Q: What does DFT (r2SCAN) give for Y2RuB10 (No. 55)?
A: The reflectivity for light of wavelength 450 nm is 38 %, the reflectivity for light of wavelength 550 nm is 37 %, the reflectivity for light of wavelength 633 nm is 37 % and the reflectivity for light of wavelength 650 nm is 37 %.

Task: estimate the DFT (r2SCAN) result for MgZr5Ir6 (No. 71).
Answer: reflectivity for light of wavelength 450 nm 46 %, reflectivity for light of wavelength 550 nm 51 %, reflectivity for light of wavelength 633 nm 57 % and reflectivity for light of wavelength 650 nm 58 %

Task: estimate the r2SCAN+rVV10 result for CaLa2YSe4 (No. 10).
Answer: reflectivity for light of wavelength 450 nm 8 %, reflectivity for light of wavelength 550 nm 22 %, reflectivity for light of wavelength 633 nm 25 % and reflectivity for light of wavelength 650 nm 27 %

Q: What does r2SCAN+rVV10 give for La6As2P3Se (No. 12)?
A: The reflectivity for light of wavelength 450 nm is 30 %, the reflectivity for light of wavelength 550 nm is 30 %, the reflectivity for light of wavelength 633 nm is 32 % and the reflectivity for light of wavelength 650 nm is 32 %.

Task: estimate the DFT (r2SCAN) result for Ti2MoSi (No. 123).
Answer: reflectivity for light of wavelength 450 nm 56 %, reflectivity for light of wavelength 550 nm 56 %, reflectivity for light of wavelength 633 nm 57 % and reflectivity for light of wavelength 650 nm 56 %

Q: What does DFT (r2SCAN) give for Y2MgIr2 (No. 15)?
A: The reflectivity for light of wavelength 450 nm is 49 %, the reflectivity for light of wavelength 550 nm is 48 %, the reflectivity for light of wavelength 633 nm is 51 % and the reflectivity for light of wavelength 650 nm is 52 %.

Task: estimate the DFT (r2SCAN) result for ordered Hf3In0.8Al0.2 (No. 123).
Answer: reflectivity for light of wavelength 450 nm 54 %, reflectivity for light of wavelength 550 nm 58 %, reflectivity for light of wavelength 633 nm 65 % and reflectivity for light of wavelength 650 nm 65 %

Q: What does DFT (r2SCAN) give for Ba3Pd2In9 (No. 71)?
A: The reflectivity for light of wavelength 450 nm is 55 %, the reflectivity for light of wavelength 550 nm is 57 %, the reflectivity for light of wavelength 633 nm is 57 % and the reflectivity for light of wavelength 650 nm is 58 %.

Task: estimate the DFT (r2SCAN) result for Hf3NbC4 (R-3m).
Answer: reflectivity for light of wavelength 450 nm 39 %, reflectivity for light of wavelength 550 nm 40 %, reflectivity for light of wavelength 633 nm 40 % and reflectivity for light of wavelength 650 nm 39 %

Task: estimate the DFT (r2SCAN) result for Rh2BiSb (P-6m2).
Answer: reflectivity for light of wavelength 450 nm 40 %, reflectivity for light of wavelength 550 nm 51 %, reflectivity for light of wavelength 633 nm 59 % and reflectivity for light of wavelength 650 nm 61 %

Q: What does DFT (r2SCAN) give for Hf4CuN2 (Cmcm)?
A: The reflectivity for light of wavelength 450 nm is 46 %, the reflectivity for light of wavelength 550 nm is 46 %, the reflectivity for light of wavelength 633 nm is 47 % and the reflectivity for light of wavelength 650 nm is 47 %.

Q: What does DFT (r2SCAN) give for AgCu2SbS4 (No. 121)?
A: The reflectivity for light of wavelength 450 nm is 29 %, the reflectivity for light of wavelength 550 nm is 26 %, the reflectivity for light of wavelength 633 nm is 26 % and the reflectivity for light of wavelength 650 nm is 25 %.

Q: What does DFT (r2SCAN) give for Ba3In (P63/mmc)?
A: The reflectivity for light of wavelength 450 nm is 46 %, the reflectivity for light of wavelength 550 nm is 45 %, the reflectivity for light of wavelength 633 nm is 48 % and the reflectivity for light of wavelength 650 nm is 50 %.

Q: What does DFT (r2SCAN) give for BaAu2Al2 (I4/mmm)?
A: The reflectivity for light of wavelength 450 nm is 63 %, the reflectivity for light of wavelength 550 nm is 61 %, the reflectivity for light of wavelength 633 nm is 62 % and the reflectivity for light of wavelength 650 nm is 61 %.

Task: estimate the DFT (r2SCAN) result for LaNi5P3 (Cmcm).
Answer: reflectivity for light of wavelength 450 nm 44 %, reflectivity for light of wavelength 550 nm 48 %, reflectivity for light of wavelength 633 nm 52 % and reflectivity for light of wavelength 650 nm 52 %

Q: What does DFT (r2SCAN) give for ordered Hf0.5Ti0.5N (No. 123)?
A: The reflectivity for light of wavelength 450 nm is 44 %, the reflectivity for light of wavelength 550 nm is 81 %, the reflectivity for light of wavelength 633 nm is 88 % and the reflectivity for light of wavelength 650 nm is 88 %.

Q: What does DFT (r2SCAN) give for NdPtSb (No. 186)?
A: The reflectivity for light of wavelength 450 nm is 41 %, the reflectivity for light of wavelength 550 nm is 48 %, the reflectivity for light of wavelength 633 nm is 51 % and the reflectivity for light of wavelength 650 nm is 51 %.

Q: What does DFT (r2SCAN) give for Y3CoGa5 (No. 189)?
A: The reflectivity for light of wavelength 450 nm is 50 %, the reflectivity for light of wavelength 550 nm is 51 %, the reflectivity for light of wavelength 633 nm is 56 % and the reflectivity for light of wavelength 650 nm is 55 %.

Q: What does DFT (r2SCAN) give for HfTi5Ga6 (Immm)?
A: The reflectivity for light of wavelength 450 nm is 45 %, the reflectivity for light of wavelength 550 nm is 47 %, the reflectivity for light of wavelength 633 nm is 49 % and the reflectivity for light of wavelength 650 nm is 50 %.

Q: What does r2SCAN+rVV10 give for Y4SbPTe2 (No. 10)?
A: The reflectivity for light of wavelength 450 nm is 30 %, the reflectivity for light of wavelength 550 nm is 28 %, the reflectivity for light of wavelength 633 nm is 26 % and the reflectivity for light of wavelength 650 nm is 26 %.

Q: What does DFT (r2SCAN) give for PrMg2Cu9 (No. 194)?
A: The reflectivity for light of wavelength 450 nm is 59 %, the reflectivity for light of wavelength 550 nm is 63 %, the reflectivity for light of wavelength 633 nm is 76 % and the reflectivity for light of wavelength 650 nm is 77 %.

Task: estimate the DFT (r2SCAN) result for SrYAu (P4/nmm).
Answer: reflectivity for light of wavelength 450 nm 39 %, reflectivity for light of wavelength 550 nm 51 %, reflectivity for light of wavelength 633 nm 55 % and reflectivity for light of wavelength 650 nm 54 %

Task: estimate the DFT (r2SCAN) result for Zr3TaRu4 (No. 166).
Answer: reflectivity for light of wavelength 450 nm 51 %, reflectivity for light of wavelength 550 nm 50 %, reflectivity for light of wavelength 633 nm 52 % and reflectivity for light of wavelength 650 nm 53 %

Task: estimate the DFT (r2SCAN) result for Mg8IrGa2 (No. 12).
Answer: reflectivity for light of wavelength 450 nm 67 %, reflectivity for light of wavelength 550 nm 65 %, reflectivity for light of wavelength 633 nm 66 % and reflectivity for light of wavelength 650 nm 66 %

Q: What does DFT (r2SCAN) give for Mg2Ag4Sn (No. 71)?
A: The reflectivity for light of wavelength 450 nm is 68 %, the reflectivity for light of wavelength 550 nm is 68 %, the reflectivity for light of wavelength 633 nm is 68 % and the reflectivity for light of wavelength 650 nm is 69 %.

Q: What does DFT (r2SCAN) give for La3Mg2Pt2AuIn (No. 38)?
A: The reflectivity for light of wavelength 450 nm is 47 %, the reflectivity for light of wavelength 550 nm is 56 %, the reflectivity for light of wavelength 633 nm is 59 % and the reflectivity for light of wavelength 650 nm is 58 %.

Q: What does DFT (r2SCAN) give for Y3Rh3InSn2 (No. 38)?
A: The reflectivity for light of wavelength 450 nm is 50 %, the reflectivity for light of wavelength 550 nm is 48 %, the reflectivity for light of wavelength 633 nm is 45 % and the reflectivity for light of wavelength 650 nm is 44 %.

Task: estimate the DFT (r2SCAN) result for Zr4CuInC2 (No. 187).
Answer: reflectivity for light of wavelength 450 nm 47 %, reflectivity for light of wavelength 550 nm 39 %, reflectivity for light of wavelength 633 nm 45 % and reflectivity for light of wavelength 650 nm 46 %

Q: What does DFT (r2SCAN) give for Ti2Ta2Nb3 (No. 12)?
A: The reflectivity for light of wavelength 450 nm is 49 %, the reflectivity for light of wavelength 550 nm is 50 %, the reflectivity for light of wavelength 633 nm is 60 % and the reflectivity for light of wavelength 650 nm is 63 %.

Q: What does DFT (r2SCAN) give for ZrPdZn2 (No. 11)?
A: The reflectivity for light of wavelength 450 nm is 54 %, the reflectivity for light of wavelength 550 nm is 57 %, the reflectivity for light of wavelength 633 nm is 53 % and the reflectivity for light of wavelength 650 nm is 53 %.

Task: estimate the DFT (r2SCAN) result for Sc3Hf2Sb3 (No. 193).
Answer: reflectivity for light of wavelength 450 nm 40 %, reflectivity for light of wavelength 550 nm 42 %, reflectivity for light of wavelength 633 nm 42 % and reflectivity for light of wavelength 650 nm 43 %

Q: What does r2SCAN+rVV10 give for Ca3Ru (Cmcm)?
A: The reflectivity for light of wavelength 450 nm is 53 %, the reflectivity for light of wavelength 550 nm is 57 %, the reflectivity for light of wavelength 633 nm is 60 % and the reflectivity for light of wavelength 650 nm is 61 %.